Simulation summary

beta-Ga2O3 in C2/m, Ge on Ga's site next to interstitial H, charge 0, at a 4-fold site of Ga, C1 symmetry, local vibrational mode: the 2nd highest of 3, mainly a stretch of Ga-H
functional: DFT-r2SCAN
harmonic wavenumber: 1384 cm-1
harmonic wavenumber (D in place of the defect's H): 1010 cm-1

NiAl in #221, Cr substituting for Al at the (110) antiphase boundary, with a shift of 1/2[1-11], after sliding sideways from the ideal structure
functional: DFT-r2SCAN
Bader charge of Cr (on the site nearest the fault plane): 0.57 e
distance from Cr to its nearest atom (on the site nearest the fault plane): 2.51 Å
Bader charge of Cr (far from the fault): 0.68 e
distance from Cr to its nearest atom (far from the fault): 2.524 Å
relaxation volume (far from the fault): 1.5 Å³

tetragonal (P42/nmc) ZrO2 with Cd on 3.12% of the cation sites and compensating vacancies on 1.56% of the O sites, stress-free, one quasi-random Zr31CdO63 cell
functional: DFT (LDA)
remark: the same calculation in r2SCAN+rVV10 missed its lab check
mean static permittivity (at fixed strain): 39.3
lowest principal static permittivity (at fixed strain): 21.2
middle principal static permittivity (at fixed strain): 47.4
highest principal static permittivity (at fixed strain): 49.3

amorphous InGaZnO4 of low density (4.75 g/cm³), O atom (bonded to 1 In, 1 Ga and 1 Zn at 1.86 to 2.21 Å), defect-free, quenched sample 8
functional: HSE06 on r²SCAN geometries
remark: such values missed their lab check; a learned potential made the glass
quadrupole coupling C_Q of ¹⁷O: 6.03 MHz

Ru(0001) with one hcp-bound O atom per four top-layer Ru atoms (2×2 periodicity), C atom (bonded to 3 H and C; one of 3 alike) of intact adsorbed (2,4-dimethylpentadienyl)(ethylcyclopentadienyl)ruthenium, coverage 0.99 per nm²
functional: PBEsol ΔSCF on r²SCAN+rVV10 geometries
remark: its lab check passed, but had no case like this; the hole is probably overscreened in this small cell
core-level C 1s binding energy (from the Fermi level, calibrated to one measured line): 284.79 eV

amorphous In-Ga-Zn oxide (In:Ga:Zn = 5:1:6), O atom (bonded to 2 In and 2 Zn; 2.78 Å from the defect) at an O vacancy (charge 0; the missing O was bonded to 4 In; nearest metals In at 1.5 Å, In at 2.1 Å, In at 2.2 Å, In at 2.6 Å and Zn at 3.7 Å)
functional: HSE06 on r²SCAN geometries
remark: such values missed their lab check; a learned potential made the glass
quadrupole coupling C_Q of ¹⁷O: 2.24 MHz

wurtzite GaN in P63mc, As on N's site next to a vacancy of N, charge -1, atom: As with 4 Ga at 2.27 to 2.33 Å, part of the defect
functional: HSE06 ΔSCF on r²SCAN geometries
remark: such values missed their lab check
core-level As 3d binding-energy shift (relative to As on Ga's site at charge +2): -5.40 eV

BaAl2Ge2 in #62, r2SCAN structure, axes b < a < c
functional: r²SCAN + Boltzmann transport with a constant relaxation time
remark: this method missed its lab check on Hall coefficients for a constant mean free path; its Fermi surface is small, so slight doping could change this greatly; the mean Hall coefficient's sign depends on the scattering that is assumed; so anisotropic that a polycrystal's value can lie far from the mean
ordinary weak-field Hall coefficient at 295 K (negative if electron-like) (field along a): -14.9 ×10⁻¹⁰ m³/C
ordinary weak-field Hall coefficient at 295 K (negative if electron-like) (field along b): -40.3 ×10⁻¹⁰ m³/C
ordinary weak-field Hall coefficient at 295 K (negative if electron-like) (field along c): -107 ×10⁻¹⁰ m³/C
ordinary weak-field Hall coefficient at 295 K (negative if electron-like) (averaged over directions): -54.1 ×10⁻¹⁰ m³/C

the 180° domain wall on (10-10) in R3c LiTaO3, the X wall, at +2% biaxial strain across the polar axis
functional: r²SCAN+rVV10
wall width 2ξ of a tanh profile: 2.5 Å

polar orthorhombic (Pca2_1) Hf0.5Zr0.5O2, Mo on 12.5% of cation sites, compensating cation vacancies on 6.25% of cation sites, stress-free, one quasi-random Zr14Hf12Mo4O64 cell, single domain, axis 1 the long one and 3 along the polarization as counted from fluorite
functional: DFT-r2SCAN
remark: not checked against measurements; the polar phase is strongly distorted
piezoelectric constant e31: -2.33 C/m²
piezoelectric constant e32: -1.18 C/m²
piezoelectric constant e15: -0.54 C/m²
piezoelectric constant e24: 0.14 C/m²

W(110) (clean surface), reaction [C5H7O2]* + Mo(MeCp)(CO)2(NO) → [C5H7O2]Mo(MeCp)(CO)(NO)* + CO (Mo(MeCp)(CO)2(NO) = dicarbonyl(methylcyclopentadienyl)(nitrosyl)molybdenum) at a full inhibitor layer of acetylacetone (enol) (bound by Hacac → C5H7O2* + ½ H2; 2.7 per nm²), 1.48 nm² cell, gas at 10 Pa
functional: transition-state theory on rev-vdW-DF2//r²SCAN+rVV10
remark: not checked against measurements; a spectator ligand has slipped on or left its metal; an unconfirmed saddle; the separated products may be too high; with estimated vibrations
log10 of the net rate per site in s⁻¹, ignoring competing reactions (150 °C): -30.5
log10 of the net rate per site in s⁻¹, ignoring competing reactions (250 °C): -25.7
log10 of the net rate per site in s⁻¹, ignoring competing reactions (350 °C): -22.3

monoclinic As2Se3 in #14, Hf-on-As substitution, on the 4e site with 3 Se neighbours at a mean 2.42 Å
functional: r²SCAN+rVV10 with HSE06 band edges
remark: spin-orbit coupling matters here, and is left out; less sure for a partly filled d or f shell; a charge may not be stable; this method missed its lab check
transition level above valence band (-2/-3): 1.76 eV
transition level below conduction band (-2/-3): 0.24 eV

interstitial O2 molecule in a-InZnO with In:Zn = 5:1, charge -1, as a superoxide ion, with O bonded to In at 2.30 Å, and O bonded to In at 2.36 Å, In at 2.47 Å
functional: DFT-r2SCAN
remark: a learned potential made the glass
O-O bond length: 1.320 Å
highest harmonic wavenumber of the defect's atoms, with the host held: 1192 cm-1
mean Bader charge of that O: -0.39 e

hydroxylated m-HfO2(-111) slab with 2.3 singly coordinated and 2.3 bridge-bonded OH groups per nm² of surface, Cl atom (bonded to Hf of the surface; accepting an H bond from O) of reacted Si2Cl6 (split into Cl5Si2 (on Hf and O) and Cl (on Hf)), coverage 0.76 per nm²
functional: r²SCAN ΔSCF on r²SCAN+rVV10 geometries
remark: not checked against measurements; other products may be lower
core-level Cl 2p3/2 binding-energy shift (relative to Cl bonded to Si in gaseous Si2Cl6): -3.73 eV
initial-state part of the Cl 2p3/2 shift (relative to Cl bonded to Si in gaseous Si2Cl6): -2.34 eV
final-state (screening) part of the Cl 2p3/2 shift (relative to Cl bonded to Si in gaseous Si2Cl6): -1.39 eV

gas-phase dissociative ionization e⁻ + Sn(allyl)Me3 → Sn(allyl)Me2 + CH3⁺ + 2 e⁻
functional: B2GP-PLYP-D3(BJ)//ωB97X-D3(BJ)
remark: not checked against measurements
thermochemical threshold energy at 0 K: 12.65 eV

a-SiO2 with a surface OH coverage of 4.1 per nm², (2,4-dimethylpentadienyl)(ethylcyclopentadienyl)ruthenium adsorbed on a full inhibitor layer of acetic acid (bound by AcOH + OH* → C2H3O2* + H2O; 3.4 per nm²), less one molecule per cell,, 1.45 nm² cell
functional: HSE06-D3(BJ)//r²SCAN+rVV10
remark: not checked against measurements; one patch of a glass that a learned potential made; the slab has a lower form
molecular adsorption energy (negative if bound): -0.86 eV

adsorbed CH3 on Rh(111) with preadsorbed CO at 9.9 per nm², 1.01 nm² cell
functional: optB88-vdW//rev-vdW-DF2
remark: the same calculation in rev-vdW-DF2 missed its lab check on clean surfaces
adsorption energy (negative if bound): -1.66 eV
change in adsorption energy from the clean surface (positive if weaker): 0.34 eV

gas-phase dissociation Y(OMe)3 → Y(OMe)2 + OCH3
functional: PBE0-D3(BJ)//ωB97X-D3(BJ)
remark: not checked against measurements
bond dissociation energy at 0 K: 4.48 eV

amorphous In-Zn oxide (In:Zn = 1:5), O atom (neighbours Zn at 1.98 Å (which has 4 O), Zn at 2.02 Å (4 O), In at 2.18 Å (6 O), In at 2.23 Å (6 O); 3.78 Å from the defect) at an O vacancy holding one H (charge +1; as H on metal; the missing O was bonded to 4 Zn; nearest metals Zn at 1.9 Å, Zn at 2.0 Å, Zn at 2.0 Å, Zn at 2.8 Å and Zn at 3.1 Å)
functional: HSE06 on r²SCAN geometries
remark: such values missed their lab check; a learned potential made the glass
quadrupole coupling C_Q of ¹⁷O: -3.35 MHz
field-gradient asymmetry η: 0.28

initially bare rutile-phase TiO2(110) with O replaced by F (2 F per O) at an areal density of 7.8 O nm⁻², 1.15 nm² cell
functional: r²SCAN+rVV10
remark: a rebuilt layer, which a real surface needn't reach; from a provisional projection; sensitive to the slab's thickness
mean ICOHP of the intact back bonds to O before the modification (surface Ti bonded to 2 F of the added atoms): -4.71 eV
mean ICOHP of the intact back bonds to O after the modification (surface Ti bonded to 2 F of the added atoms): -4.91 eV

a-In-Ga-O (cation ratio In:Ga = 3:1), H atom (of a hydroxyl; nearest O at 0.989 and 1.84 Å; its O has In at 2.23 Å (which has 6 O), In at 2.25 Å (6 O), In at 2.36 Å (6 O)) at interstitial H (charge +1; as a hydroxyl; nearest metals In at 2.6 Å, In at 2.7 Å, In at 2.8 Å, In at 2.9 Å and In at 3.0 Å)
functional: LAK on r²SCAN geometries
remark: such values missed their lab check, which had only other elements; a learned potential made the glass; includes a lasting rearrangement of the glass
quadrupole coupling C_Q of ²H: 0.220 MHz
field-gradient asymmetry η: 0.03

dissociative electron attachment to gas-phase VO(NH2) producing VO⁻ and NH2
functional: CCSD(T)//ωB97X-D3(BJ)
remark: not checked against measurements; some of this molecule's thresholds have a large triples correction; spin-contaminated
thermochemical threshold energy at 0 K: 2.20 eV

SiMe3Cl adsorbed on bare monoclinic ZrO2(-111), coverage 0.75 per nm², reacted: split into SiC3H9 (on O) and Cl (on Zr), 1 Si-Cl bond opened
functional: ωB97M-V//r²SCAN+rVV10
remark: not checked against measurements; other products may be lower
reactive adsorption energy from the gas (negative if exothermic): -2.64 eV

Al(CH3CH(CH2)CH3)2(EtCp) adsorbed on Al/Co-terminated CoAl(110)
functional: detailed balance with unit sticking on r²SCAN+rVV10//rev-vdW-DF2
remark: the same calculation in rev-vdW-DF2 missed its lab check on binding energies; the program warned about an electronic state; the slab's lower magnetic state isn't used
log10 of the desorption rate constant in s⁻¹ (200 °C): -17.6
log10 of the desorption rate constant in s⁻¹ (300 °C): -10.9
log10 of the desorption rate constant in s⁻¹ (400 °C): -6.2

TaN in #225, Cl randomly substituted for N, 5.8 per 100 lattice sites, or 12% of the N sites, atoms at rest, averaged over directions
functional: r²SCAN + Kubo-Greenwood on PBEsol geometries
remark: not checked against measurements; the perfect host distorts too; part may come from the host's own distortion; the lattice partly rebuilt itself on relaxing; a cell changed shape, which a film might not allow
residual resistivity: 211 μΩ cm
residual resistivity per defect concentration: 37 μΩ cm per % of sites

HfZrO4 in #2, interstitial Fe atom, an ordered alloy
functional: DFT-r2SCAN
remark: a lower state may be missing
unpaired electrons (charge +4): 4
unpaired electrons (charge +3): 3
unpaired electrons (charge 0): 2
unpaired electrons (charge -1): 1
unpaired electrons (charge -2): 0.0
local moment on the Fe atom (charge +4, in its PAW sphere): 3.12 μB

bare RuAl(110), surface Al atom (bonded to 6 Ru and 4 Al, and to Cl and Mo of the adsorbate; 0.2 Å below the adsorbate-free surface's top heavy atom) beside intact adsorbed MoO2Cl2, coverage 1.00 per nm²
functional: r²SCAN ΔSCF on r²SCAN+rVV10 geometries
remark: its lab check passed, but had no case like this; partly dissociated, with a bond stretched by over 18%; its calibration, in a metal, may not carry over; at best metastable, as a reacted form is lower
core-level Al 2p3/2 binding energy (from the Fermi level, calibrated to one measured line): 72.21 eV

Li/Ti co-substituted wurtzite AlN with cation-site fractions of 8.33% Li and 16.7% Ti, stress-free, one quasi-random Al36Ti8Li4N48 cell, single domain
functional: r²SCAN+rVV10
remark: this method missed its lab check
piezoelectric constant d33: 11.2 pm/V
piezoelectric constant d31: -3.9 pm/V
piezoelectric constant d15: -2.1 pm/V
piezoelectric constant d33,f of a clamped film (along c): 7.68 pm/V

gaseous Ta(O)H, name: hydridooxotantalum
functional: PBE0-D3(BJ)//ωB97X-D3(BJ)
remark: not checked against measurements; a ground state's spin is unsure
vertical ionization energy: 7.94 eV
adiabatic ionization energy: 7.82 eV
vertical electron affinity: 1.19 eV
adiabatic electron affinity: 1.22 eV

atomic Br adsorbed on Si-terminated TiSi(210) (axes b < c < a)
functional: rev-vdW-DF2
shortest bond from adsorbate Br to surface Ti: 2.41 Å

zincblende GeSi in #216, Li-on-Ge substitution, in the growth that favours it most, with chemical potentials relative to the elements of -0.6 eV for Li and 0 eV for Ge
functional: r²SCAN with HSE06 band edges
remark: not converged with the cell's size; not checked against measurements
formation energy with Fermi level at valence band top (charge -1): 4.12 eV
formation energy with Fermi level in mid gap: 3.57 eV

H-terminated InN(0001)-(2×2) with N adatoms, reaction In(CH3)3(g) + H* → In(CH3)2* + CH4(g) (exchange with a surface group; the molecule's C atom bonds to the surface group's H atom, and the rest of the molecule stays on the surface) at a surface N adatom, 1.30 nm² cell
functional: r²SCAN+rVV10
remark: not checked against measurements
activation barrier (from the adsorbed state): 1.18 eV
transition-state energy (relative to the separated reactants): 0.36 eV
reverse barrier (from the adsorbed products): 1.46 eV
overall barrier (largest rise from any state to a later one, desorption included): 1.18 eV